SG4 run on CsCl-type InRh (Pm-3m), Hf_Rh, 1 out of 16 finished: substitution energy E_sub = 1.3 eV
r2SCAN+SOC run on Ga2CuTa (P4/mmm), Mo_Ta, 1 out of 8 (remark: doubtful: it includes the strain energy of another functional's geometry) finished: substitution energy E_sub = 0.6 eV
DFT-r2SCAN run on Ni3Pd3GeSi5 (P4mm), Fe_Ni (site 2 of 3), 1 out of 12 finished: substitution energy E_sub = 0.3 eV
SG4 run on ordered Sn0.375Ge0.375Si0.25 (Pm), Tl_Sn (next to 2 Ge, 1 Si and 1 Sn), 1 out of 12 (remark: doubtful: it includes the strain energy of another functional's geometry) finished: substitution energy E_sub = 1.1 eV
PET-OMat-S (machine-learned potential) run on Sc4As3Se (Pm-3m), P substituting for Se, 1 in 4 finished: substitution energy E_sub = 0.2 eV
MS-B86bl run on Sc2Mg3SiO8 (Cm), Bi_Mg (site 1 of 3), 1 out of 6 (remark: doubtful: it includes the strain energy of another functional's geometry) finished: substitution energy E_sub = 6.1 eV
DFT-r2SCAN run on Sc3SiTe2 (C2/m), Zn substituting for Si, 1 in 6 finished: substitution energy E_sub = 1.7 eV
BEEF-vdW run on MgZrPtAg (F-43m), Hf substituting for Zr, 1 in 8 (remark: doubtful: it includes the strain energy of another functional's geometry) finished: substitution energy E_sub = 0.1 eV
rVV10 run on W3MoSe7Te (Pm), S substituting for Se (site 5 of 7), 1 in 28 finished: substitution energy E_sub = -0.6 eV
DFT-PBEsol run on SnZn2SiP4 (I-4), As_P, 1 out of 16 finished: substitution energy E_sub = 0.2 eV
DFT-HSE06 run on Zr10Si7 (P-31m), Sn_Si (6-fold site), 1 out of 21 finished: substitution energy E_sub = 2.1 eV
r2SCAN+rVV10 run on CaCsP (P4/nmm), K_Ca, 1 out of 8 finished: substitution energy E_sub = 2.9 eV
PET-OMAD-S (machine-learned potential) run on RhLa6Sb2 (P31m), Bi_Sb, 1 out of 6 finished: substitution energy E_sub = 0.6 eV
DFT-HSE06 run on AlFe2Ta (P4/mmm), Pb_Al, 1 out of 8 (remark: doubtful: it includes the strain energy of another functional's geometry) finished: substitution energy E_sub = 4.4 eV
SG4 run on CrMoW3N5 (P3m1), Ta_Mo, 1 out of 4 (remark: doubtful: it includes the strain energy of another functional's geometry) finished: substitution energy E_sub = -1.5 eV
rVV10 run on Zr2Hf3Se7Te3 (P3m1), P_Se (site 6 of 7), 1 out of 21 finished: substitution energy E_sub = 1.2 eV